First-principles data

Compound & Space group & Functional & Remark & Result \\
\hline
Ni4Se3S & Pmn21 & r²SCAN & - & formation energy -0.33 eV per atom \\
ZnAu2SrSi & I-4m2, no. 119 & r²SCAN & metallic, and in good metals electrons carry most of the heat & bulk over shear modulus 3.81; longitudinal sound speed 3.47 km/s; transverse sound speed 1.53 km/s; mean sound speed 1.73 km/s; Debye temperature 187 K; minimum lattice thermal conductivity 0.48 W/(m K) \\